Calculated properties

r²SCAN run on La6MnSn2S14 (space group P3) (remark: the magnetic order is undecided) finished: highest magnetic moment on any atom = 4.35 Bohr magnetons, magnetic polarization J = 0.10 T, ferromagnetic stabilization energy relative to the lowest competing magnetic order = -1 meV per magnetic atom
r2SCAN+rVV10 run on Mg3MnTe4 (space group P-4m2, #115) finished: highest magnetic moment on any atom = 4.37 Bohr magnetons, magnetic polarization J = 0.00 T, ferromagnetic stabilization energy relative to the lowest competing magnetic order = -53 meV per magnetic atom
r²SCAN run on ZrV3O9 (space group C2/c, #15) (remark: the magnetic order is undecided) finished: highest magnetic moment on any atom = 0.33 Bohr magnetons, magnetic polarization J = 0.05 T, ferromagnetic stabilization energy relative to the lowest competing magnetic order = 1 meV per magnetic atom
r²SCAN run on Mg2InCr3S8 (space group R-3m, #166) finished: highest magnetic moment on any atom = 2.79 Bohr magnetons, magnetic polarization J = 0.00 T, ferromagnetic stabilization energy relative to the lowest competing magnetic order = -7 meV per magnetic atom